Computed values

crystal & symmetry & measured & functional & result \\
\hline
Ca2Mg(CO3)3 & P-3c1 & - & DD-r2SCANH & computed band gap 9.48 eV \\
Mg6Hf2N6ClF & Fm-3m & - & DFT-r2SCAN & energy of formation -1.58 eV per atom \\
LiHoS2 & P-421m & - & r2SCAN+rVV10 & energy of formation -2.10 eV per atom \\
zirconium diselenide (ZrSe2) & R-3m & - & r2SCAN+rVV10 & volume 26.4 Å³ per atom \\
Cs2TiSnW2O8(AsO4)2 & P1 & - & DFT-r2SCAN & net moment 0.00 μB per atom \\
Li3PtGaGe & P3m1 & - & DFT-r2SCAN & energy of formation -0.55 eV per atom \\
chalcopyrite copper gallium sulfide & - & electronic permittivity = 6.15 (298 K) & DFT-r2SCAN & electronic permittivity by r2SCAN 7.42 \\
AgPbBi3Te3 & Pm-3m & - & r2SCAN+rVV10 & computed band gap 0.00 eV \\